Simulation summary

crystal	space group	case	theory	volume [Å³/atom]
tetragonal ZrSc2BaO6	P4/mmm	-	rigid-ion Morse (force field)	13.2
ZrTiGe2Si2	C2	+1% biaxial strain in the (001) plane	PET-OMat-S (machine-learned potential)	16.7